{"compound": "ZrN(100) [Fm-3m] deposited on AlGaN2(010) [Pmc2_1] [wurtzite (10-10)]", "method": "r2SCAN+rVV10", "remark": "this method failed a lab check: work of separation", "W_sep [J/m²]": 1.85}
{"compound": "P-4m2 CdZnTe2(100) [zincblende (110)] on I-42d AgAlTe2(110), fit 4", "method": "r2SCAN+rVV10", "W_sep [J/m²]": 0.21, "distance between the closest film and substrate atoms [Å]": 2.71, "dipole at the interface [eV]": -0.10}
{"compound": "interfacial indium impurity on silicon lattice sites, PtSi(001) on Si(001)", "system": "0.84×10¹⁴ per cm²", "method": "r2SCAN meta-GGA", "remark": "an idealized interface; this method failed its lab check", "energy of the substitutional solute deep inside the Si region, relative to the primary interface site [eV]": 1.79, "substitutional impurity energy in the seventh atomic plane of silicon, referenced to the principal interface site [eV]": 1.79, "substitutional impurity energy in the third atomic plane of silicon, referenced to the principal interface site [eV]": 1.28, "substitutional impurity energy in the first atomic plane of silicon, referenced to the principal interfacial site [eV]": 0.22, "energy for Si-site substitution in the second PtSi atomic layer with respect to the main interfacial site [eV]": 0.00, "E(Si site, 4th atomic layer of PtSi) − E(main interface site) [eV]": 0.17}
{"compound": "Sr(10-10) [P6_3/mmc]/Ba2ZrO4(001) [I4/mmm]", "method": "r2SCAN+rVV10 with HSE06 band edges", "remark": "this method failed a lab check: a barrier's change between two metals on one substrate", "φBn [eV]": 0.52, "φBp [eV]": 4.09}
{"compound": "junction between GaAs and In0.4375Al0.4375Ga0.125As0.3125P0.6875 on a (001) GaAs substrate", "method": "HSE06 + spin-orbit coupling", "conduction band step from GaAs to In0.4375Al0.4375Ga0.125As0.3125P0.6875 [eV]": 0.247, "valence band step from In0.4375Al0.4375Ga0.125As0.3125P0.6875 to GaAs [eV]": 0.483, "theoretical band gap of GaAs [eV]": 1.304, "theoretical band gap of In0.4375Al0.4375Ga0.125As0.3125P0.6875 [eV]": 2.034}
{"compound": "Zr(10-10) [P6_3/mmc] deposited on MnIr(101) [P4/mmm]", "method": "r2SCAN+rVV10", "W_sep [J/m²]": 4.54, "shortest nearest-neighbor distance across the interface [Å]": 2.52, "V_CPD [eV]": -1.17}
{"compound": "Pd3Sn(111) [Pm-3m] deposited on Al2O3(0001) [R-3c]", "method": "r2SCAN+rVV10", "remark": "this method failed a lab check: work of separation", "W_sep [J/m²]": 1.22}
{"compound": "Y3Si5 in contact with Si(001), with segregated Mg", "method": "r2SCAN meta-GGA", "γ_int [J/m²]": 1.01}
{"compound": "interstitial Cl at the NiSi(100)/Si(111) interface", "system": "1.3×10¹⁴ per cm²", "method": "HSE06 hybrid DFT", "remark": "another sort of site lies lower; the contact is strongly strained; a lone dopant may differ; an idealized interface; the same calculation in r2SCAN failed its lab check", "E_rel of an interstitial in bulk Si vs. the main interface site [eV]": 1.44, "E_rel of the interface interstitial vs. the main interface site [eV]": 0.00, "substitutional impurity energy in the first atomic plane of silicon, referenced to the principal interfacial site [eV]": -0.62, "ΔE (interstitial in NiSi interior minus main interface site) [eV]": 3.38}
{"compound": "Ti2AlN in contact with Si(111)", "method": "r2SCAN meta-GGA", "γ_int [J/m²]": -0.76}
{"compound": "film of CdSnP2(110) [I-42d] on CuAlTe2(110) [I-42d], fit 3", "method": "r2SCAN+rVV10 with HSE06 band edges", "remark": "this method missed its lab check", "valence band step from CuAlTe2 to CdSnP2 [eV]": -0.21, "conduction band step from CuAlTe2 to CdSnP2 [eV]": -1.12}
{"compound": "layered boron nitride-type BN(0001) covered by W(110)", "method": "r2SCAN+rVV10 with HSE06 band edges", "φBn [eV]": 3.10}